First-principles data

Calculations on U2PN2 (P-3m1, trigonal) with OFR2 (remark: doubtful) yield a volume of 16 Å³/atom.